Simulation summary

We ran DFT (r2SCAN) on an In atom (neighbours O at 2.05, 2.14, 2.15, 2.35 and 2.55 Å; H at 1.84 Å; nearest metal In at 3.18 Å; 1.84 Å from the defect) at interstitial H (charge -1; as H on metal; nearest metals In at 1.8 Å, In at 2.0 Å, In at 2.8 Å, In at 3.2 Å and In at 3.3 Å) in a-In2O3 (remark: not checked against measurements; a learned potential made the glass; usually not the lowest form at this charge; without the cell's charged background, about 0.2 eV higher per unit of positive charge; with the core hole its sign may differ) and found that its ΔE_B(In 1s, initial state) with respect to the pristine-film In average is 0.20 eV and its initial-state In 1s core-level shift (CLS) from the same atom's binding energy in the pristine structure is -0.19 eV.

We ran DFT (r2SCAN) on an In atom (bonded to 6 O; 3.88 Å from the defect) at interstitial H (charge -1; as H on metal; nearest metals In at 2.0 Å, In at 2.0 Å, Zn at 2.8 Å, In at 2.9 Å and In at 3.8 Å) in amorphous In-Zn mixed oxide with a molar In-to-Zn ratio of 1:1 (remark: not checked against measurements; a learned potential made the glass; usually not the lowest form at this charge; without the cell's charged background, about 0.2 eV higher per unit of positive charge; with the core hole its sign may differ) and found that its ΔE_B(In 1s, initial state) with respect to the pristine-film In average is -0.24 eV and its initial-state In 1s core-level shift (CLS) from the same atom's binding energy in the pristine structure is 0.03 eV.

When an In atom (bonded to 6 O; 2.61 Å from the defect) at interstitial H (charge +1; as a hydroxyl; nearest metals In at 2.6 Å, In at 2.6 Å, In at 2.7 Å, In at 3.1 Å and In at 3.3 Å) in amorphous oxide with a metal composition of In:Ga:Zn = 3:1:2 is calculated with DFT (r2SCAN) (remark: not checked against measurements; a learned potential made the glass; without the cell's charged background, about 0.2 eV higher per unit of positive charge; with the core hole its sign may differ), the ΔE_B(In 1s, initial state) with respect to the pristine-film In average is -0.11 eV and the initial-state In 1s core-level shift (CLS) from the same atom's binding energy in the pristine structure is 0.29 eV.

When an In atom (bonded to 5 O; to 6 O without the defect; 2.39 Å from the defect) at an O vacancy holding two H (charge +2; as one H on metal and a hydroxyl; the missing O was bonded to 1 In and 2 Ga; nearest metals Ga at 1.8 Å, Ga at 1.9 Å, In at 2.4 Å, Ga at 3.4 Å and In at 3.8 Å) in amorphous In-Ga oxide (In:Ga = 1:1) is calculated with DFT (r2SCAN) (remark: not checked against measurements; a learned potential made the glass; without the cell's charged background, about 0.2 eV higher per unit of positive charge; with the core hole its sign may differ), the ΔE_B(In 1s, initial state) with respect to the pristine-film In average is 0.14 eV and the initial-state In 1s core-level shift (CLS) from the same atom's binding energy in the pristine structure is 0.46 eV.